With r2SCAN, we obtain for silver orthovanadate [Pnma] a magnetic moment of 0.00 Bohr magnetons per atom.